DFT results

Compound & Space group & Functional & Result \\
\hline
Sc$_{2}$NaI$_{6}$ & P-31c, no. 163 & r²SCAN+rVV10 & electrons per atom (filled shells, Sc 3d) 1.8; electrons per atom (filled shells, I 5p) 5.4; band centre from the valence band top (filled shells, I 5p) -3.46 eV \\
Pd3Au2Zn4 & C2/m & r2SCAN meta-GGA & interband ε2 (0.5 eV) 53; interband ε2 (0.75 eV) 33; interband ε2 (1 eV) 23; interband ε2 (1.25 eV) 20; interband ε2 (1.5 eV) 13; interband ε2 (2 eV) 7.3 \\
Y$_{2}$K$_{2}$Sb$_{2}$S$_{9}$ & Pba2, no. 32 & r2SCAN meta-GGA & volume 24.7 Å³/atom \\
C$_{6}$H$_{3}$KN$_{2}$O$_{4}$ & Cc, no. 9 & r²SCAN+rVV10 & elastic constant (C11) 51.9 GPa; elastic constant (C12) 13.2 GPa; elastic constant (C13) 63.3 GPa; elastic constant (C22) 56.5 GPa; elastic constant (C23) 18.1 GPa; elastic constant (C33) 84.0 GPa \\
In$_{5}$CuTe$_{8}$ & P-42m, no. 111 & r²SCAN+rVV10 & hole mass (in the ab plane) 0.50 m_e; hole mass (along c) 1.1 m_e \\
Ga$_{2}$BaTeO$_{6}$ & C2/c, no. 15 & r2SCAN meta-GGA & elastic constant (C46) -4.7 GPa \\
CuNi$_{2}$Y$_{2}$ & Immm, no. 71 & r2SCAN meta-GGA & plasma frequency 3.48 eV; rms Fermi velocity 3.86 ×10⁵ m/s; resistivity times mean free path 16.7 ×10⁻¹⁶ Ω m²; lowest plasma frequency 2.71 eV; highest plasma frequency 4.45 eV; resistivity times mean free path along best axis 11.2 ×10⁻¹⁶ Ω m² \\
Mg30NiAlO32 & P4/mmm & r²SCAN+U & formation energy -2.98 eV/atom \\
Zr$_{3}$N$_{4}$ & R-3m, no. 166 & r2SCAN meta-GGA & formation energy -1.75 eV/atom \\
La4Ni2Ru & I-42d & r2SCAN meta-GGA & states at the Fermi level per eV per atom of its element (La 5d) 0.31; states at the Fermi level per eV per atom of its element (La 4f) 0.036; states at the Fermi level per eV per atom of its element (Ni 3d) 0.11; states at the Fermi level per eV per atom of its element (Ru 4d) 0.12 \\
VTaInO$_{6}$ & C2/c, no. 15 & r²SCAN+U & electron effective mass 2.70 m_e \\
CoMnTi$_{2}$ & Fm-3m, no. 225 & r2SCAN meta-GGA & nearest neighbours (Ti–Co) 2.56 Å; nearest neighbours (Ti–Mn) 2.56 Å \\